Simulation summary

Calculations on Ba2RuSe6Sr (R-3, No. 148) with GGA-PBEsol yield a magnetic moment of 0.2 μB/atom.

Calculations on CdS2Zn (Cm, No. 8) with HSEsol yield a calculated band gap of 2.5 eV.